cubic (zinc blende) Al0.67Sc0.33N with 4.17% cation substitution by Zn and 4.17% anion substitution by O, relaxed lattice parameters and positions (zero stress), one Al30Sc16Zn2N46O2 SQS, no configurational averaging / DFT-PBEsol (remark: not checked against measurements) / energy difference from the wurtzite phase, E − E_wurtzite: 100.2 meV per formula unit
clean Ir(111), reaction F* + SiMe3* → SiMe3F (ligand's removal by a reducing agent's fragment; following SiMe3F → SiMe3* + F*; the grafted Si is bonded to one Ir of the surface), slab model with a 1.02 nm² lateral cell / r2SCAN+rVV10 (remark: not checked against measurements; a higher saddle may lie on the way; other bonds change too) / energetic span of the reaction path, desorption included (largest rise from any state to a later one): 0.61 eV
XeF2 adsorbed on bare β-Si3N4(0001), coverage 0.67 per nm², reacted: split into Xe (on Si) and 2 × F (on Si), 2 Xe-F bonds opened / RPBE-D3//r2SCAN+rVV10 (remark: not checked against measurements; the surface is metastable, as it has a lower form) / reactive adsorption energy relative to the gas-phase molecule (negative = exothermic): -7.07 eV
unsupported (0001) film of hexagonal (P-3m1) La2O3, 4 cation layers thick, indexed using lattice parameters 3.9, 3.9 and 6.1 Å, 2×2 simulation cell, 1 NH3 per 53 Å² added to each of the two surfaces / r2SCAN+rVV10 (remark: not checked against measurements) / avg. M–NH3 bond length (surface NH3, bound to 1 cation): 2.71 Å / average Bader charge of surface NH3 bonded to 1 cation: 0.04 e / average metal–oxygen bond distance for surface O bonded to 3 cations: 2.35 Å / average Bader charge of 3-fold coordinated surface O: -1.38 e
ordered In0.5Ga0.5As, struck As lattice atom, CuAu-ordered zinc blende lattice, site with 2 Ga and 2 In neighbours, 144-atom simulation cell at 0 K, recoil launched along [-1 0.89 0.53], 12° from the nearest bond direction, its line passing 0.5 Å from the Ga atom 2.4 Å in front / PBEsol molecular dynamics (remark: not checked against measurements) / TDE for any surviving defect: 9.52 eV
HfSiO4 (I4_1/amd), pair made of La on the Hf site and P on the Si site, charge +1, spin 1/2, about C2v symmetry, nucleus: Si with 4 O at 1.61 to 1.62 Å, 1.62 Å from the atom with the most spin / DD-PBE0 on HSE06 geometries / integrated spin magnetization in the atom's Voronoi volume: -0.012 electrons
the gas-phase dissociation Cr(CO)4(PMe3)⁺ → Cr(CO)3(PMe3) + CO⁺ / ωB97M-V//ωB97X-D3(BJ) (remark: not checked against measurements; far from the other functionals; the double hybrid and the other functionals disagree; a ground state's spin is unsure) / D(0 K): 9.36 eV
monoclinic ZrO2, pair made of Hf on the Zr site and Si on the Zr site, charge -1, spin 1/2, about C1 symmetry, nucleus: O with 1 Si at 1.67 Å and 2 Zr at 2.12 to 2.20 Å, 1.67 Å from the atom with the most spin / r2SCAN on HSE06 geometries / ¹⁷O CQ: -2.70 MHz / integrated spin magnetization in the atom's Voronoi volume: 0.055 electrons
amorphous Ga-Zn oxide (Ga:Zn = 1:5), Ga atom (neighbours O at 1.84, 1.85 and 1.87 Å; H at 1.62 Å; nearest metal Zn at 2.95 Å; 1.62 Å from the defect) at an O vacancy holding two H (charge 0; as two H on metals; the missing O was bonded to 2 Ga and 1 Zn; nearest metals Ga at 1.8 Å, Zn at 2.0 Å, Ga at 2.8 Å, Zn at 3.2 Å and Zn at 3.3 Å) / LAK ΔSCF on r2SCAN geometries (remark: not checked against measurements; a learned potential made the glass; includes a lasting rearrangement of the glass) / Ga 2p XPS binding energy shift vs. the mean over Ga atoms in the defect-free film: 0.42 eV
a-InGaZnO (In:Ga:Zn = 4:1:1), Ga atom (bonded to 4 O; 3.73 Å from the defect) at an O vacancy holding one H (charge +1; as H on metal; the missing O was bonded to 2 In and 1 Ga; nearest metals Ga at 1.7 Å, In at 2.4 Å, In at 2.6 Å, In at 3.3 Å and In at 3.6 Å) / DFT-r2SCAN (remark: such values missed their lab check; a learned potential made the glass) / C_Q (e²qQ/h) of ⁷¹Ga: 10.7 MHz / electric-field-gradient (EFG) asymmetry η: 0.74
lone iron adatom on suspended monolayer graphene with a subnanometre one-ring pore (six C atoms removed) whose 6 edge atoms are each capped by one hydrogen atom / r2SCAN+rVV10 (remark: this method missed its lab check; the top is a crossing of two electronic states) / saddle-point energy for passing through, measured from the free-atom limit: -0.08 eV / transition-state energy of through-layer migration, adatom on the pristine layer as reference: 0.59 eV
beta-SiC, pair made of B on the Si site and a C antisite on the Si site, most stable configuration of each charge state / DFT-HSE06 (remark: not checked against measurements) / minimum principal component of the elastic dipole tensor for q = 0 (positive = expansive): -24.1 eV / P2 (q = 0), elastic dipole tensor eigenvalue with P1 ≤ P2 ≤ P3 (positive for expansion): -23.3 eV / elastic dipole tensor, max. principal value (q = 0, > 0 for expansion): -11.7 eV
amorphous gallium zinc oxide with an atomic Ga:Zn ratio of 5:1, O atom (bonded to 2 Ga and 1 Zn; 3.37 Å from the defect) at interstitial H (charge -1; as a hydroxyl; nearest metals Ga at 2.4 Å, Ga at 2.5 Å, Zn at 2.8 Å, Ga at 2.9 Å and Ga at 3.0 Å) / DFT-r2SCAN (remark: not checked against measurements; a learned potential made the glass; metals trap two of the electrons; includes a lasting rearrangement of the glass; without the cell's charged background, about 0.2 eV higher per unit of positive charge; with the core hole its sign may differ) / initial-state ΔBE(O 1s) vs. the O mean in the defect-free film: 0.06 eV / O 1s binding energy shift in the initial-state approximation, relative to the same atom without the defect: -0.27 eV
a shorted capacitor of wurtzite ZnO (0001) between CoAl(110) electrodes, 8 cation planes thick, CsCl-type CoAl strained to fit the film, single domain / spin-polarized r2SCAN+rVV10 on geometries relaxed without spin (remark: the same calculation in r2SCAN+rVV10 missed its lab check; an interface reacted; carriers spilled into the film in r2SCAN+rVV10, so barriers and fields reflect a pinned band edge, not the interface; includes any change in the interface's bonding) / change in electron Schottky barrier height on polarization reversal (P away from minus toward the electrode): -1.14 eV
hydroxylated rutile SnO2(110) with terminal OH groups at 4.7 per nm² and bridging OH groups at 4.7 per nm², C atom (in CH3In; bonded to 3 H and In) of the adsorbed product of the step O-H* + O-InMe2* → (O)2InMe* + CH4 (earlier: InMe3 binds at O-H and loses Me as CH4), coverage 0.78 × 10¹⁴ cm⁻² / r2SCAN ΔSCF on r2SCAN+rVV10 geometries (remark: not checked against measurements; the product may have lower forms) / C 1s core-level shift (CLS) referenced to C with 3 H and one In as bonded neighbors in the free TMIn molecule: -0.04 eV / initial-state C 1s binding energy shift vs. C bonded to 3 H and In in gas-phase InMe3: 1.00 eV / final-state (screening) part of the C 1s shift relative to C bonded to 3 H and In in gaseous InMe3: -1.04 eV
fluorinated monoclinic HfO2(001), with 7.6 bridging F per nm², after replacing 3.8 O per nm² by 2 F each, removal of one surface atom as HfF4(g), 1.05 nm² cell / HSE06//r2SCAN+rVV10 (remark: not checked against measurements; an upper bound; the starting surface has a lower form) / removal energy at the easiest site found, with any ligands taken from the surface: 3.50 eV
GaN, interstitial Pt atom, charge +3, spin 1/2, about C1 symmetry, nucleus: N with 4 Ga at 1.96 to 2.03 Å and 1 Pt at 2.39 Å, 2.39 Å from the atom with the most spin / PBEsol on HSE06 geometries (remark: this charge is never the stable one; the sign means little, as η is near 1) / quadrupolar coupling constant CQ for nitrogen-14: 1.22 MHz
gas-phase ligand-exchange reaction MoH3Cl2 + BH3 → MoH4Cl + BH2Cl / collision-limit rate theory on CCSD(T)//ωB97X-D3(BJ) (remark: not checked against measurements; no saddle was found, and the real rate may be far lower; the pair may lose H2 instead) / decadic logarithm of an upper limit on the reaction rate constant in cm³ per molecule per second at 100 °C in the high-pressure limit: -17.1 / decadic logarithm of an upper limit on the reaction rate constant in cm³ per molecule per second at 200 °C in the high-pressure limit: -15.3 / decadic logarithm of an upper limit on the reaction rate constant in cm³ per molecule per second at 300 °C in the high-pressure limit: -14.0 / decadic logarithm of an upper limit on the reaction rate constant in cm³ per molecule per second at 400 °C in the high-pressure limit: -13.2
a-InGaZnO (In:Ga:Zn = 1:1:4), O atom (neighbours Zn at 1.89 Å (which has 3 O), Zn at 1.99 Å (4 O), In at 2.22 Å (4 O), In at 2.35 Å (6 O); 2.11 Å from the defect) at an O vacancy with one H 3.6 Å away (charge 0; as H on metal; the missing O was bonded to 2 In and 2 Zn; the metals nearest to the vacant site are In at 1.9 Å, In at 2.2 Å, Zn at 2.3 Å, Zn at 2.5 Å and In at 3.5 Å) / LAK on r2SCAN geometries (remark: a learned potential made the glass; it may ionize in a larger cell; this form is never the stable one in HSE06) / local s spin magnetization inside the PAW sphere: 0.005 electrons / p-orbital spin population in the atom's PAW sphere: 0.066 electrons
ordered Ga0.25Al0.75P (P-43m), Pd on the Ga site, ordered alloy / DD-RSH-CAM / ZPL energy for electron capture by the 0 charge state: 1.35 eV / Franck–Condon relaxation energy on electron trapping by the 0 charge state: 0.20 eV / avg. phonon energy (e⁻ capture at q = 0): 36 meV / lower bound on the Huang–Rhys factor S for electron capture in charge state 0: 5.5 / classical energy barrier to non-radiative electron capture by the defect in charge state 0: 1.67 eV / PL band maximum ħω_max for radiative capture of a CBM electron in charge state 0: 1.15 eV
HfZrO4 (Pc), Ta on Hf's site next to interstitial O, an ordered alloy, in its lowest form at each charge / DFT-HSE06 (remark: it may have changed its form; not checked against measurements) / E_form(ε_biax = -2%) − E_form(ε_biax = 0), (001) plane, q = -1, EF = EV: -291 meV
OsO4 + N2H4 → OsO3(NH2NH)(OH) (addition, gas phase) / PW6B95-D3(BJ)//ωB97X-D3(BJ) (remark: not checked against measurements; part of the path wasn't followed, so the barrier may be higher) / 298 K activation enthalpy for the singlet channel measured from the separated-reactant asymptote: 96.4 kJ/mol
a-InGaZnO (In:Ga:Zn = 1:3:6), O atom (bonded to 2 Ga and 1 Zn; 2.75 Å from the defect) at interstitial H (charge -1; as a hydroxyl; nearest metals Zn at 2.3 Å, Zn at 2.4 Å, Ga at 2.6 Å, Zn at 2.6 Å and In at 3.0 Å) / HSE06 on r2SCAN geometries (remark: such values missed their lab check; a learned potential made the glass; metals trap two of the electrons, and in HSE06 such forms are almost never as stable as charge +1; includes a lasting rearrangement of the glass) / ¹⁷O quadrupole coupling constant (C_Q): 4.98 MHz
(1-102)-oriented α-phase Al2O3 (initially adsorbate-free) with 2 Cl substituted per O removed, at 0.8 O removed per nm², reaction O(surface) + 2 HCl(g) → 2 Cl(surface) + H2O(g), periodic surface cell, 1.22 nm² in area / HSE06//r2SCAN+rVV10 (remark: not checked against measurements) / mean reaction energy between zero coverage and this coverage: -0.90 eV